First-principles data

Rb2LiOCl (space group P4/mmm); DFT-PBEsol; energy of formation -1.6 eV/atom
Nb2CuAg3 (space group P-6m2); rSCAN (remark: doubtful: it includes the strain energy of another functional's geometry); energy of formation 0.2 eV/atom
MgZn2S3 (space group P-4m2); DFT-PBEsol; energy of formation -1.0 eV/atom
In2GaAl3Sb6 (space group P-4m2); DFT-r2SCAN; energy of formation -0.2 eV/atom
Ta2WN3 (space group Cm); DFT (LDA) (remark: doubtful: it includes the strain energy of another functional's geometry); energy of formation -1.2 eV/atom
TiPdNiIn (space group F-43m); DFT-HSE06; energy of formation -0.5 eV/atom
NaKS (space group P4/nmm); PET-OMAD-S (machine-learned potential); energy of formation -0.9 eV/atom
Zr3Ti3CuSe2 (space group P-62m); rev-vdW-DF2; energy of formation -0.7 eV/atom
ordered Rb0.25K0.5Na0.25I (space group P2/m); PET-MAD-S 1.6 (machine-learned potential); energy of formation -1.8 eV/atom
chalcopyrite CuGaTe2 (space group I-42d); SCAN+rVV10 (remark: doubtful: it includes the strain energy of another functional's geometry); energy of formation -0.3 eV/atom; vs measured: formation enthalpy = -168.2 kJ/mol
ordered In0.25Al0.75Te (space group P63mc); rVV10; energy of formation -0.3 eV/atom
RaSnCl3F3 (space group P1); DFT-r2SCAN; energy of formation -2.6 eV/atom